According to HSEsol, AlHfIrRu (F-43m) (uniaxial strain ε = -1% along [111]) has a cell volume per atom of 15 Å³/atom.

According to HSE06, Ag3Cu (P-6m2) has a cell volume per atom of 16 Å³/atom.